Within LAK on r2SCAN geometries, an O atom (bonded to 3 Ga and 1 Zn; to 1 In, 2 Ga and 1 Zn without the defect; 3.84 Å from the defect) at an O vacancy (charge +2; the missing O was bonded to 1 Ga and 2 Zn; nearest metals Zn at 1.9 Å, Zn at 2.0 Å, Ga at 2.2 Å, Zn at 3.3 Å and Ga at 3.5 Å) in low-density a-InGaZnO$_4$ (ρ = 5.24 g/cm³) (remark: such values missed their lab check; a learned potential made the glass) is found to have a ¹⁷O NMR quadrupolar coupling parameter C_Q of 4.33 MHz.